Q: What does r²SCAN give for Co_Sc at the Σ5 (310)[001] STGB in L1₂ Al3Sc (on the Sc site under the strongest compression, 1 solute/1.06 nm²) (remark: not checked against measurements)?
A: The E_seg relative to a substitutional site in bulk Al3Sc (negative if bound) is -0.05 eV.